First-principles data

Formula & Symmetry & System & Theory & Remark & Result \\
\hline
ordered Ga$_{0.25}$Al$_{0.75}$P$_{0.5}$As$_{0.5}$(11$\bar{2}$0) slab & P3m1, No. 156 & d$_{slab}$ = 7.9 Å & GGA-PBEsol & - & EA 3.9 eV \\
CaC2N2S2 & C2/c & Y substituting for Ca, 12.5% Y & WC & - & total spin moment per cell 1 μ_B; highest spin magnetic moment among all atomic sites 0.129 μ_B \\
W$_{3}$CrB$_{4}$(100) slab & Imm2, No. 44 & d$_{slab}$ = 7.7 Å & LDA & - & density of states within about 0.2 eV of the Fermi energy 0.676 states/eV per atom \\
diiron silicide (Fe$_{2}$Si) & P$\bar{3}$m1, No. 164 & Bi-on-Si substitution, 1/12 substitution & HSE12 & - & density of states within about 0.4 eV of the Fermi energy 0.296 states/eV per atom; spin polarisation in the vicinity of the Fermi level -44.02 %; total spin moment per cell 58.81 μ_B; highest spin magnetic moment among all atomic sites 3.122 μ_B \\
Pb2Ti4O9F2 & C2/m & neutral F vacancy, 34-atom cell, from the pure elements & OFR2 & doubtful: it includes the strain energy of another functional's geometry & E$_{form}$ 4.9 eV \\
ordered Cd$_{0.2}$Zn$_{0.8}$Se$_{0.6}$Te$_{0.4}$(010) slab & Imm2, No. 44 & d$_{slab}$ = 6.3 Å & HSE06 & - & ionization potential 5.5 eV \\
TiVSn2S8 & C2/m & neutral Sn interstitial, 24-atom cell, from the pure elements & GGA-PBEsol & - & E$_{form}$ -0.7 eV \\
RbSbTe2 & R3m & neutral Sb interstitial, 28-atom cell & HSE06 & doubtful & computed max. energy gap near E$_{F}$ 0.470 eV \\
CuAlTiS$_{4}$ & Imma, No. 74 & neutral S monovacancy (next to 1 Al, 1 Cu and 2 Ti), 28-atom supercell, referenced to the pure elements & LDA & doubtful: it includes the strain energy of another functional's geometry & E$_{form}$ 2.9 eV \\
BaScP$_{2}$O$_{8}$ & P$\bar{3}$m1, No. 164 & neutral P monovacancy, 36-atom supercell, referenced to the pure elements & HSE06 & doubtful: it includes the strain energy of another functional's geometry & E$_{form}$ 13.7 eV \\
ordered Mg$_{0.5}$Hg$_{0.5}$Se(100) slab & Pna2$_{1}$, No. 33 & d$_{slab}$ = 11.1 Å & HSE06 & - & EA 4.2 eV \\
Mg$_{4}$Au$_{2}$Zn & R$\bar{3}$m, No. 166 & Al-on-Zn substitution, 1/7 substitution & r2SCAN+SOC & - & density of states within about 0.4 eV of the Fermi energy 0.278 states/eV per atom \\